First-principles data

Q: What does DFT-PBEsol give for NbRu₂Ag (No. 225)?
A: The density of electronic states g(E) within roughly 0.2 eV on either side of the Fermi level is 1.307 states/eV per atom and the average vF is 3.126 10⁵ m/s.